First-principles data

Compound & Space group & Case & Method & Remark & Result & measured \\
\hline
In$_{7}$P$_{2}$As$_{2}$Sb$_{3}$ & R3m & +2.4% uniaxial strain along [0001], other dimensions held & r2SCAN & - & lowest zone-center optical phonon frequency (negative if imaginary) 23.14 cm^-1 & - \\
ScB$_{4}$N$_{5}$ & I$\bar{4}$m2 & - & MACE-MPA-0 (machine-learned potential) & - & volume 7.3 Å³ per atom & - \\
AcAgOS & P4/nmm & - & CAM-B3LYP & - & calculated E$_{g}$^dir 4.924 eV; polycrystalline shear modulus in the Voigt-Reuss-Hill approximation 33.64 GPa; Hill-averaged Young's modulus 87.04 GPa; stiffness matrix element C11 145.5 GPa; stiffness matrix element C12 40.62 GPa; stiffness matrix element C13 46.81 GPa & - \\
VRhSn & F$\bar{4}$3m & - & N12-SX & - & calculated E$_{g}$^dir 1.694 eV & - \\
MgCdTe$_{2}$ & P$\bar{4}$m2 & at 1.5 GPa & PBEsol & doubtful: two programs disagree under PBEsol & lattice thermal conductivity at 300 K, averaged over x, y and z 3.450 W m⁻¹ K⁻¹; basal-plane (⊥ c) lattice thermal conductivity at T = 300 K 3.522 W m⁻¹ K⁻¹; orientation-averaged phonon thermal conductivity at 300 K for isotopically pure material 3.500 W m⁻¹ K⁻¹ & - \\
KBrCl2 & R-3m & - & mTASK & - & electron effective mass 2.15 m_0 & - \\
CaAuInGa & C2/m & at 3 GPa & HSE12 & - & calculated energy gap 0.00 eV & - \\
Nb2TaVC2 & Cm & - & PET-OMat-S (machine-learned potential) & - & bulk modulus B$_{0}$ 215 GPa & - \\
Li2CdSnTe4 & I-42m & - & PBEsol & doubtful & electron effective mass 0.13 m_0 & - \\
SnGe$_{2}$ & P$\bar{3}$m1 & -1% biaxial strain in the (0001) plane & HSE12 & - & volume 26.2 Å³ per atom & - \\
Pt$_{4}$NiAu & P4/mmm & - & EAM (force field) & - & bulk modulus B$_{0}$ 217 GPa & - \\
PoGa$_{2}$S$_{4}$ & I4/m & +3.6% biaxial strain in the (001) plane, other dimensions held & r²SCAN+rVV10 & - & strain energy per atom 8.621 meV/atom; average in-plane normal stress (+ tensile, − compressive) 1.449 GPa & - \\
Ba$_{2}$CaPbS$_{4}$ & P2/m & - & RS-DDH & - & calculated E$_{g}$^dir 3.436 eV & - \\
LaAlGe & P-6m2 & - & r2SCAN & - & electronic DOS in a window of about ±0.2 eV centered on the Fermi energy 0.218 states/eV per atom & - \\
Sc2ZrGaC & P4/mmm & - & r2SCAN & - & electronic DOS in a window of about ±0.4 eV centered on the Fermi energy 0.378 states/eV per atom & - \\
TiSn3C4 & P3m1 & - & r2SCAN & doubtful & lattice thermal conductivity at 300 K, averaged over x, y and z 84.37 W m⁻¹ K⁻¹; lattice thermal conductivity in the c direction at 300 K 49.64 W m⁻¹ K⁻¹; orientation-averaged phonon thermal conductivity at 300 K for isotopically pure material 116.6 W m⁻¹ K⁻¹ & - \\
FeRh3Al2 & P4/mmm & - & PBEsol & - & volume 13.1 Å³ per atom & - \\
Mg$_{4}$O$_{3}$F$_{2}$ & C2/m & - & PET-OMAD-S (machine-learned potential) & without LO-TO splitting & maximum zone-center phonon frequency (no LO-TO splitting) 586 cm^-1 & - \\
Ta$_{2}$GaC MAX phase & - & +1.2% uniaxial strain along [1-100] & HSE06 & without LO-TO splitting & maximum zone-center phonon frequency (no LO-TO splitting) 693 cm^-1 & - \\
Sc$_{4}$La$_{3}$BiO$_{12}$ & P1 & -2% biaxial strain in the (001) plane & r2SCAN & - & volume 13.1 Å³ per atom & - \\
CaZn$_{2}$GaSi & I4mm & - & LDA & without LO-TO splitting & maximum zone-center phonon frequency (no LO-TO splitting) 387 cm^-1 & - \\
Zn$_{2}$HgSe$_{2}$Te & Cm & - & SOGGA & - & volume 25.9 Å³ per atom & - \\
ScPt$_{2}$Ga & P6$_{3}$/mmc & - & PBEsol & - & bulk modulus B$_{0}$ 168 GPa & - \\
body-centered cubic Ta & - & - & r2SCAN & - & intrinsic resistivity at 300 K 14.2 micro-ohm cm & resistivity = 12.5 μΩ cm (bcc, 293 K) \\